First-principles data

- an In dangling bond (backed by two As and one O) near the interface of HfO2 on In-terminated InAs(001), 0.2 Å into the InAs from interface 1, the upper cation-terminated (001) face of InAs against HfO2: HSE06 hybrid DFT (remark: one site in one model; shallow levels aren't counted) lowest-energy charge state over the entire InAs bandgap 1 e